Calculations on an O atom (in CHO2; bonded to C, and to In of the surface; accepting an H bond from O; one of 2 alike) of reacted HCOOH (split into CHO2 (on In) and H (on O)) on hydroxylated bixbyite In2O3(111), with 3.4 bridging OH per nm² (coverage 0.56 per nm²) with r2SCAN ΔSCF on r2SCAN+rVV10 geometries (remark: not checked against measurements; other products may be lower) yield an O 1s binding energy minus that of O bonded to C in gaseous HCOOH of -2.30 eV, an initial-state contribution to the O 1s core-level shift relative to O bonded to C in gas-phase HCOOH of -0.24 eV and a final-state relaxation contribution to the O 1s chemical shift from oxygen bonded to carbon in the free HCOOH molecule of -2.06 eV.
With r2SCAN ΔSCF, we obtain for an added O atom (bonded to 4 Ru at 1.91 to 1.93 Å; 3.5 Å into the electrode from the electrode's outer plane) at interstitial O (3.5 Å into the electrode from the electrode's outer plane) in a stack of amorphous SiO2 layer between (0001)-oriented ruthenium electrodes with an additional 1.1 oxygen atoms per square nanometre (remark: atoms' shifts narrowly missed their lab check; one small model of the interface; the shift's zero is unsure by a few tenths of an eV; includes this model's interface dipole) a ΔEB(O 1s) relative to the mean EB 3 to 5.5 Å from the metal in amorphous SiO2 without the defect of -0.60 eV.
With HSE06 ΔSCF on r2SCAN geometries, we obtain for an O atom (of a hydroxyl; neighbours Ga at 1.92 Å (which has 4 O), Zn at 2.21 Å (3 O), In at 2.23 Å (6 O); H at 1.007 Å; 1.01 Å from the defect) at interstitial H (charge -1; as a hydroxyl; nearest metals Ga at 2.3 Å, Zn at 2.6 Å, In at 2.7 Å, Ga at 2.8 Å and In at 2.8 Å) in amorphous InGaZnO_x (In/Ga/Zn molar ratio 3/1/2) (remark: a learned potential made the glass; it may ionize in a larger cell; metals trap two of the electrons, and in HSE06 such forms are almost never as stable as charge +1; without the cell's charged background, about 0.2 eV higher per unit of positive charge) an oxygen 1s core-level binding energy minus its mean value in the film without defects of 1.75 eV.
With PBEsol ΔSCF on HSE06 geometries, we obtain for an O atom (bonded to 3 Zr at 2.02 to 2.45 Å and 1 Hf at 2.22 Å; 2.3 Å from the defect's centre; 2.7 Å into the amorphous Hf0.5Zr0.5O2 from the SiO2/Hf0.5Zr0.5O2 interface nearest the channel's lower face) at an O vacancy (charge +2; 0.9 Å into the amorphous Hf0.5Zr0.5O2 from the SiO2/Hf0.5Zr0.5O2 interface nearest the channel's lower face) in a stack of Hf0.5Zr0.5O2/SiO2 gate stack on Si(001) (remark: atoms' shifts narrowly missed their lab check; one small model of the interface; includes a wider rearrangement of the stack; atoms move off their sites; without the defect, a final state kept from drawing electrons into an empty level; a final state kept from drawing electrons into an empty level) a ΔEB(O 1s) relative to the same atom in the defect-free system of 0.22 eV, a ΔEB^initial(O 1s) vs. the same atom without the defect of 0.28 eV and a final-state (screening) contribution to the O 1s binding energy shift relative to the same atom in the defect-free structure of -0.06 eV.
With PBEsol ΔSCF on HSE06 geometries, we obtain for an O atom (bonded to 1 Mg at 2.10 Å and 3 In at 2.10 to 2.23 Å; bonded to the added Mg; 2.4 Å into the bixbyite In2O3 from the interface) at Mg on In's site with added H (charge 0; 3.8 Å into the bixbyite In2O3 from the interface) in a stack of a-Al2O3 on bixbyite-type In2O3(001) (remark: atoms' shifts narrowly missed their lab check; one small model of the interface) a core-level O 1s binding-energy shift (relative to the mean line inside the bixbyite In2O3 without the defect) of -0.23 eV, an initial-state part of the O 1s shift (relative to the mean line inside the bixbyite In2O3 without the defect) of -0.45 eV and a final-state (screening) part of the O 1s shift (relative to the mean line inside the bixbyite In2O3 without the defect) of 0.22 eV.
Calculations on an O atom (neighbours Ga at 1.80 Å (which has 4 O), Zn at 1.89 Å (4 O), In at 2.19 Å (6 O); 3.69 Å from the defect) at interstitial H (charge -1; as H on metal; nearest metals Zn at 1.7 Å, In at 1.8 Å, Ga at 2.8 Å, Ga at 2.9 Å and Ga at 3.4 Å) in amorphous InGaZnO_x (In/Ga/Zn molar ratio 1/4/1) with r2SCAN ΔSCF (remark: not checked against measurements; a learned potential made the glass; usually not the lowest form at this charge; without the cell's charged background, about 0.2 eV higher per unit of positive charge) yield an oxygen 1s core-level binding energy minus its mean value in the film without defects of -0.66 eV.
With r2SCAN ΔSCF, we obtain for an O atom (neighbours Zn at 2.05 Å (which has 4 O), Zn at 2.08 Å (4 O), In at 2.10 Å (5 O), In at 2.16 Å (4 O); 2.46 Å from the defect) at an O vacancy (charge +2; the missing O was bonded to 3 In and 1 Zn; nearest metals In at 2.5 Å, In at 2.6 Å, Zn at 2.7 Å, In at 2.9 Å and In at 3.4 Å) in amorphous In-Ga-Zn oxide (In:Ga:Zn = 3:1:1) (remark: not checked against measurements; a learned potential made the glass; without the cell's charged background, about 0.2 eV higher per unit of positive charge) an oxygen 1s core-level binding energy minus its mean value in the film without defects of 0.77 eV.
Calculations on an O atom (of a hydroxyl; neighbours Zn at 1.97 Å (which has 4 O), In at 2.14 Å (6 O); H at 1.004 Å; 1.0 Å from the defect) at interstitial H (charge -1; as a hydroxyl; nearest metals Zn at 2.3 Å, In at 2.5 Å, Zn at 2.6 Å, In at 2.8 Å and In at 2.8 Å) in amorphous In-Ga-Zn oxide (In:Ga:Zn = 2:1:3) with r2SCAN ΔSCF (remark: a learned potential made the glass; it may ionize in a larger cell; metals trap two of the electrons, and in HSE06 such forms are almost never as stable as charge +1; without the cell's charged background, about 0.2 eV higher per unit of positive charge) yield an oxygen 1s core-level binding energy minus its mean value in the film without defects of 0.63 eV.
With LAK ΔSCF on r2SCAN geometries, we obtain for an O atom (neighbours Ga at 1.84 Å (which has 4 O), Zn at 1.88 Å (4 O), Zn at 1.90 Å (4 O)) in non-crystalline Ga-Zn oxide of metal composition Ga:Zn = 1:2 (defect-free, quenched sample 5) (remark: not checked against measurements; a learned potential made the glass) an oxygen 1s core-level binding energy minus its mean value in the film without defects of 0.03 eV.
Calculations on an O atom (neighbours Ga at 1.85 Å (which has 4 O), Zn at 1.91 Å (4 O), In at 2.18 Å (6 O)) in amorphous InGaZnO_x (In/Ga/Zn molar ratio 1/2/1) (defect-free, quenched sample 8) with HSE06 ΔSCF on r2SCAN geometries (remark: not checked against measurements; a learned potential made the glass) yield an oxygen 1s core-level binding energy minus its mean value in the film without defects of -0.10 eV.
Calculations on an O atom (in a molecule with no bond to the surface; bonded to P; accepting an H bond from O) of intact adsorbed BuPO3H2 on TMS-functionalized α-cristobalite SiO2(101) with 2.4 O-TMS and 2.4 OH per nm² (coverage 0.61 per nm²) with PBEsol ΔSCF on r2SCAN+rVV10 geometries (remark: not checked against measurements; one of several forms of this termination) yield a core-level O 1s binding-energy shift (relative to O bonded to P in gaseous BuPO3H2) of -0.94 eV.
Calculations on an O atom (of a hydroxyl; neighbours Ga at 1.88 Å (which has 4 O), Ga at 1.91 Å (5 O); H at 0.984 Å; 0.98 Å from the defect) at interstitial H (charge +1; as a hydroxyl; nearest metals Ga at 2.6 Å, Ga at 2.6 Å, Ga at 2.7 Å, Ga at 3.1 Å and In at 3.3 Å) in amorphous In-Ga oxide (In:Ga = 1:2) with HSE06 ΔSCF on r2SCAN geometries (remark: a learned potential made the glass; includes a lasting rearrangement of the glass; without the cell's charged background, about 0.2 eV higher per unit of positive charge) yield an oxygen 1s core-level binding energy minus its mean value in the film without defects of 1.64 eV.